Compound	Space group	System	Method	Remark	m_e* [m_e]	experiment
AlSiTe3	C2/m	-	r2SCAN+D3(BJ)	-	0.45	-
CaSO4	I41/a	-	PBEsol+D3(BJ)	-	1.17	-
Cs6TeSO8F2	F-43m, no. 216	-1.5% biaxial strain in the (111) plane	DFT-PBEsol	-	0.89	-
Na2AgTlF6	R3, no. 146	at 7.5 GPa	DFT-r2SCAN	-	0.61	-
wurtz-kesterite CZSiS	-	-	DFT-PBEsol	-	0.20	-
H2CdF4	C2/m, no. 12	at 7.5 GPa	DFT (LDA)	-	0.46	-
ordered Sc0.375Ga0.25Al0.375N	Cmm2, no. 35	-	DFT-r2SCAN	-	0.48	-
AlAsSiS	P3m1, no. 156	-1% biaxial strain in the (0001) plane	optB88-vdW	-	0.56	-
PbCdSTe	R3m, no. 160	-	DFT-r2SCAN	-	0.38	-
PbSnS2	Amm2, no. 38	+1% biaxial strain in the (001) plane	DFT-HSE06	-	0.21	-
Cs2Mg2KTlTe4	Cm, no. 8	-	DFT-HSE06	-	0.42	-
MgBeMn2Te4	Cm, no. 8	+1.5% uniaxial strain along [010]	DFT-HSE06	-	0.71	-
CBrAs	R3m, no. 160	-0.5% biaxial strain in the (0001) plane	rVV10	-	0.95	-
normal spinel Mg2SnO4	Fd-3m	-	LAK	-	0.32	-
C7H3IN4	P21, no. 4	at 1.5 GPa	r2SCAN+D4	doubtful	4.51	-
silicon(IV) oxide	Cc, no. 9	+4.5% shear strain between [010] and [001]	DFT-HSE06	-	0.57	SiO2 (amorphous): electron mass = 0.5 m_e (film, tunnelling effective mass, thermally grown thin oxide, Fowler-Nordheim tunnelling)
SnTiBr6	C2/m, no. 12	-	SCAN	doubtful	0.84	-
CdCl2	-	sheet	GLLB-SC	-	0.55	-
CsY2TlS4	P-6m2, no. 187	-	DFT-PBEsol	-	0.73	-
Li2GeBr4	I4/mmm	-	rev-vdW-DF2	-	0.19	-
ordered Mg0.5Zn0.5Al2Se4	R3m, no. 160	-	SOGGA	-	0.12	-
Na4CuCl5	R3m, no. 160	-	vdW-DF-C09	-	0.50	-
Te2AsPCl2	Cm	-	rVV10	-	0.24	-
C10H4I2N4S4	P21/c	-	rVV10	-	1.31	-
ordered Mg0.5Cd0.5GeO2	Pmm2, no. 25	-	TASK	doubtful	1.20	-
C5H7Br2N5	Pnma, no. 62	on the lattice of C5H7Cl2N5	DFT (LDA)	-	2.18	-
Tl2PbMo2O8	R-3m, no. 166	-	revTPSS	doubtful	1.75	-
Fr8ZrSnTe8	Amm2, no. 38	-	DFT-PBEsol	-	0.59	-
ordered Ga0.5Al0.5N	Pca21, no. 29	-	DFT-r2SCAN	-	0.26	-
InGaWO6	P-31c, no. 163	-	DFT-PBEsol	-	1.27	-
ScB4N5	I-4, no. 82	-	DFT-r2SCAN	doubtful	0.81	-
RbBe4As3	P4/mmm, no. 123	on the lattice of CsBe4As3	DFT-PBEsol	-	0.38	-